Computed values

## 4H-SiC, C_{i}-C_{i} complex, 4H polytype, charge +2, Cs symmetry, atom: one of the defect's two C, with 2 C and 1 Si as neighbours
r2SCAN meta-GGA results
largest wavenumber from the one-atom partial Hessian (rest of the lattice frozen): 1511 cm⁻¹
single-atom vibrational frequency along the axis of intermediate stiffness with all other atoms frozen: 729 cm⁻¹
Einstein wavenumber along the softest principal axis (all other atoms fixed): 375 cm⁻¹